amorphous InGaZnO4 of low density (5.24 g/cm³), O atom (bonded to 2 In and 1 Ga at 1.83 to 2.11 Å), defect-free, quenched sample 8
functional: r²SCAN
remark: such values missed their lab check; a learned potential made the glass
¹⁷O QCC (C_Q): 4.80 MHz
electric field gradient asymmetry parameter: 0.16